r2SCAN+rVV10 run on SiHCl (space group Pnma, No. 62) finished: density = 1.70 g/cm³, cohesive energy = 3.37 eV/atom